Simulation summary

At the r2SCAN+rVV10 level, a single carbon adatom on bare TiN(111) ending in Ti (remark: this method missed its lab check on barriers; the program warned about an electronic state; the slab's magnetism may be an artefact) shows a hopping barrier along the easiest diffusion direction of 0.961 eV.

According to RPBE//rev-vdW-DF2, the surface reaction CH2CCH2_ads → CH2C_ads + CH2_ads over Cu(111) (remark: the reactant is unbound in this method, so this means little) has an Ea from the adsorbed reactant of 1.33 eV.

At the PBE0-D3(BJ)//ωB97X-D3(BJ) level, e + WF6 → F + WF5+ + 2e (dissociative ionization, gas phase) (remark: not checked against measurements) shows a thermochemical threshold at 0 K of 13.96 eV.

According to r2SCAN, an O vacancy near the interface of SiO2 deposited on the polar faces of GaN (0.7 Å into amorphous SiO2 from interface 1 (Ga face, (0001), of GaN)) (remark: one site in one model; one charge is only metastable; the same calculation in HSE06 missed its lab check) has a 0/-1 CTL relative to the GaN VBM of 2.66 eV.